{"compound": "ordered Sn0.125Ge0.125Si0.75", "space_group": "Pm", "system": "+1.5% shear deformation between [100] and [001]", "method": "GFN1-xTB (tight binding)", "lowest Γ-point phonon frequency excluding acoustic modes (imaginary reported as negative) [cm⁻¹]": 39.80}
{"compound": "AgCu", "space_group": "P63/mmc", "method": "PET-OMat-S (machine-learned potential)", "lowest Γ-point phonon frequency excluding acoustic modes (imaginary reported as negative) [cm⁻¹]": 85.19}
{"compound": "In4P3Sb", "space_group": "Amm2", "system": "+0.75% biaxial strain in the (100) plane", "method": "PET-MAD-S 1.6 (machine-learned potential)", "V/N [Å^3/atom]": 28.1}
{"compound": "Y2ScZn3", "space_group": "P4/mmm", "method": "PET-OMAD-S (machine-learned potential)", "elastic stiffness constant C44 [GPa]": 47.21, "Poisson's ratio (Voigt–Reuss–Hill average)": 0.281, "longitudinal sound velocity vl (polycrystalline) [km s⁻¹]": 4.360, "isotropic aggregate VS [km s⁻¹]": 2.407, "Debye temperature from elastic constants [K]": 291.9}
{"compound": "Rb2CdF4", "space_group": "I4/mmm", "method": "WC", "remark": "without LO-TO splitting", "highest-frequency Γ mode without LO–TO splitting [cm⁻¹]": 412}
{"compound": "RuNO2F6", "space_group": "Cmmm", "method": "r2SCAN+D3(BJ)", "remark": "without LO-TO splitting", "highest-frequency Γ mode without LO–TO splitting [cm⁻¹]": 2451}
{"compound": "MgIn2SiO6", "space_group": "R-3", "method": "PBE0", "V/N [Å^3/atom]": 10.2}
{"compound": "ordered InTe0.25Se0.5S0.25", "space_group": "Cm", "system": "(100)-plane biaxial strain: -4.5%", "method": "rVV10", "lowest Γ-point phonon frequency excluding acoustic modes (imaginary reported as negative) [cm⁻¹]": 36.86}
{"compound": "Au2CdSiSe3Te", "space_group": "Cm", "method": "PBEsol", "E_f [eV per atom]": -0.17}
{"compound": "Li3Pb", "space_group": "Fm-3m", "system": "P = 3 GPa", "method": "AM05", "lowest Γ-point phonon frequency excluding acoustic modes (imaginary reported as negative) [cm⁻¹]": 236.6}
{"compound": "PdRuGe", "space_group": "P63/mmc", "method": "PET-OMat-S (machine-learned potential)", "lowest Γ-point phonon frequency excluding acoustic modes (imaginary reported as negative) [cm⁻¹]": 22.39}
{"compound": "ordered CsK0.5Rb0.5AgSb", "space_group": "Pm", "method": "vdW-DF3-opt2", "electron effective mass m* [m_e]": 0.29}
{"compound": "CrNiSe2", "space_group": "P-31m", "method": "r²SCAN", "remark": "not the ground state; doubtful", "magnetic moment per atom [Bohr magnetons per atom]": 1.01}
{"compound": "BaPdInSi2", "space_group": "I4mm", "method": "PBEsol", "electrical resistivity at 300 K [μΩ cm]": 26.1}
{"compound": "BaNi", "space_group": "P63/mmc", "method": "r²SCAN", "remark": "doubtful", "mean magnitude of the group velocity on the Fermi surface [10⁵ m/s]": 2.423}
{"compound": "Li4HF3", "space_group": "Pm-3m", "method": "r²SCAN", "hole effective mass mh* harmonically averaged over directions [m_e]": 2.107}
{"compound": "WTlOIBr3", "space_group": "Cm", "method": "optB86b-vdW", "remark": "doubtful: it includes the strain energy of another functional's geometry", "mixing energy relative to WTlOBr4 and WTlOI4 in the C2/m structure [meV per atom]": 0.707}
{"compound": "LaYCu2", "space_group": "P4/mmm", "method": "LDA", "density of states N(E) averaged over approximately EF ± 0.2 eV [states/eV per atom]": 0.874}
{"compound": "MgSc2InN", "space_group": "P4/mmm", "method": "PBEsol", "V/N [Å^3/atom]": 16.9}
{"compound": "BiSbTe3", "space_group": "P21/m", "method": "HSE06", "computed minimum direct band gap [eV]": 1.035}
{"compound": "MgYPdAg", "space_group": "F-43m", "method": "TM", "density of states N(E) averaged over approximately EF ± 0.2 eV [states/eV per atom]": 0.658, "mean magnitude of the group velocity on the Fermi surface [10⁵ m/s]": 5.930}
{"compound": "ordered CdSn0.5Si0.5As2", "space_group": "I-42m", "method": "MACE-MPA-0 (machine-learned potential)", "lowest Γ-point phonon frequency excluding acoustic modes (imaginary reported as negative) [cm⁻¹]": 43.67}
{"compound": "TaAl2", "space_group": "P6222", "system": "P = 10 GPa", "method": "PBEsol", "V/N [Å^3/atom]": 15.4}
{"compound": "ordered LiAlTe1.5Se0.5", "space_group": "C2", "method": "PET-OMAD-S (machine-learned potential)", "K0 [GPa]": 31}
{"compound": "CsK2Au3Bi2", "space_group": "R-3m", "method": "PBEsol", "V/N [Å^3/atom]": 31.6}
{"compound": "Ta2ZrWC2", "space_group": "P3m1", "method": "r²SCAN", "density [g/cm3]": 12.94, "mean nearest-neighbour (NN) spacing [Å]": 2.190, "unit cell dimension a [Å]": 3.137, "cell parameter along the c axis [Å]": 9.950, "mean Zr-site bond distance (CN = 3) [Å]": 2.290}
{"compound": "Nb3Mo5", "space_group": "C2", "method": "PBEsol", "electrical resistivity at 300 K [μΩ cm]": 5.1}
{"compound": "Ca2FeO3", "space_group": "P-3m1", "method": "HSE06", "computed energy band gap [eV]": 3.12}
{"compound": "CdAl4P4Se", "space_group": "R3m", "method": "MACE-MPA-0 (machine-learned potential)", "Hill shear modulus [GPa]": 34.38, "aggregate Young's modulus Y (VRH) [GPa]": 90.55, "elastic stiffness constant C11 [GPa]": 140.1, "elastic stiffness constant C12 [GPa]": 57.96, "elastic stiffness constant C13 [GPa]": 49.44, "elastic stiffness constant C33 [GPa]": 148.6}
{"compound": "WRu2Zn", "space_group": "Fm-3m", "system": "at 7.5 GPa", "method": "PET-OMat-S (machine-learned potential)", "lowest Γ-point phonon frequency excluding acoustic modes (imaginary reported as negative) [cm⁻¹]": 140.5}
{"compound": "Ru7Rh", "space_group": "P-6m2", "method": "HSE06", "remark": "doubtful: it includes the strain energy of another functional's geometry", "E_f [eV per atom]": 0.00}
{"compound": "B3N2As", "space_group": "C222", "method": "PET-MAD-S 1.6 (machine-learned potential)", "lowest Γ-point phonon frequency excluding acoustic modes (imaginary reported as negative) [cm⁻¹]": 251.4, "average κL at 300 K [W m⁻¹ K⁻¹]": 18.61, "isotopically pure lattice thermal conductivity κ_pure at 300 K, averaged over x, y and z [W m⁻¹ K⁻¹]": 18.71}